{"compound": "undercoordinated Si atom with three O neighbours near the interface in model 2 of SiO2 on Si(110)", "system": "depth in a-SiO2 = 3.5 Å, relative to interface 1", "method": "HSE06 hybrid DFT", "remark": "one site in one model; not converged with the cell's size; this method missed its lab check", "effective correlation energy U (negative for negative-U behavior), charge state 0 [eV]": 1.27}
{"compound": "cluster of 6 Co atoms on a single layer of 1T-PtSe2", "system": "lowest in energy among the flat-lying isomers", "method": "r²SCAN+rVV10", "remark": "the flat form isn't level", "shortest Co-Co distance in the cluster [angstrom]": 2.26, "distance to the nearest surface Se atom [angstrom]": 2.37, "Bader net charge on the supported cluster (positive = electron-deficient) [e]": 1.57, "net spin magnetization of the cluster by Hirshfeld partitioning [Bohr magnetons]": 12.7, "E_adh, frozen free-cluster reference (positive = bound) [eV]": 5.81}